Computed values

unsupported (111) nanosheet comprising 5 cationic layers of orthorhombic Pca21-Hf0.5Zr0.5O2, polar axis c, Hf and Zr in alternate planes, with 1 × (O²⁻ added on the positive face and O²⁻ taken off on the negative face) per 45 Å² cell; r2SCAN+rVV10 (remark: not checked against measurements; includes the effect of the field from its faces' net charge; it may have no barrier to the lower form; only metastable); excess stress per face along the cell's 7.14 Å edge (positive if tensile) 5.44 N/m; excess stress per face perpendicular to the cell's 7.14 Å edge (positive if tensile) 2.01 N/m; magnitude of the shear excess stress per face along the cell's 7.14 Å edge 1.21 N/m